Calculated properties

| Formula | Space group | Case | Theory | Result |
|---|---|---|---|---|
| Eu1 Li1 Sb1 | P63/mmc | - | DFT-r2SCAN | theoretical density 5.88 g/cm^3; E_hull (compound itself excluded from the hull) 12 meV/atom; E_coh per atom 3.20 eV per atom; density of states at the Fermi level 0.14 per eV per atom |
| Be3 V1 W2 | P63/mmc | - | DFT-r2SCAN | net magnetization 0.18 μB/atom |
| Li1 O4 Sc1 Zr1 | Imma | - | DFT-HSE06 | calculated Eg^dir 5.20 eV |
| WMoPt2 | Pmm2 | no spin | DFT-r2SCAN | bulk elastic modulus 310 GPa |
| Al3 Na2 O9 Ti2 | Cm | - | DFT-r2SCAN | theoretical density 3.23 g/cm^3; E_hull (compound itself excluded from the hull) 66 meV/atom; E_coh per atom 5.99 eV per atom |
| Cr1 Cu1 O4 | Cmcm | - | r2SCAN+U | V/N 11.6 A^3/atom |
| chalcopyrite CuBS2 | - | - | AFQMC on cohesion (with the RPA's size correction) | cohesive energy from auxiliary-field quantum Monte Carlo 4.43 eV per atom; proportion of the cohesion energy arising from correlation effects 44 % |
| As1 K1 Mn4 S3 | Amm2 | - | r2SCANh | formation energy per atom -1.05 eV per atom |
| Cl4 Fe1 Mn1 | P21212 | - | DFT-r2SCAN | V/N 21.3 A^3/atom |
| MgB2N2 | R-3m | - | DFT-HSE06 | calculated Eg^dir 5.46 eV; theoretical density 3.44 g/cm^3 |
| Cs3 F6 Tl1 | Fm-3m | - | DFT-PBEsol | theoretical density 5.01 g/cm^3 |
| K3Mn2Si2O8 | C2 | - | DFT-PBE | net magnetization 0.00 μB/atom |
| Bi1 Pb1 Pt2 | P-6m2 | - | DFT-r2SCAN | net magnetization 0.00 μB/atom |
| Mn3 O5 | P-1 | - | PBE+U | formation energy per atom -1.85 eV per atom |
| Hg | P6/mmm | - | DFT-r2SCAN | net magnetization 0.00 μB/atom |
| F4 Mn1 Zn1 | P2/c | - | r2SCAN+U | formation energy per atom -2.78 eV per atom |